gaseous FeCpEt(CO)2, name: dicarbonyl(cyclopentadienyl)(ethyl)iron | ωB97X-D3(BJ) | shortest central atom–ligand distance d(Fe–C): 1.766 Å | largest Fe–C separation between centre and ligand: 2.108 Å | minimum bond angle θ(C–Fe–C): 86 ° | ∠(C–Fe–C)_max: 95 ° | minimum carbon–iron–cyclopentadienyl angle: 122 ° | largest C–Fe–cyclopentadienyl angle: 128 °
gaseous Fe(CO)3(NCMe)⁻, doublet, rearranged, anion of: (acetonitrile)tricarbonyliron | ωB97X-D3(BJ) | distance between the closest pair of iron and carbon atoms: 1.788 Å | r(Fe-N): 2.035 Å